First-principles data

According to r2SCAN+rVV10, the TaGe2 (10-10)/Os (0001) interface, coincidence cell 4 has a separation work of 3.90 J/m2, a minimum distance across the interface d_min of 2.49 Å and a work function difference (TaGe2 minus Os) of -1.44 eV. At the r2SCAN+rVV10 level, the YPd3 (100)/rhombohedral InSe (0001) interface (remark: this method failed a lab check: work of separation) shows a separation work of 1.19 J/m2.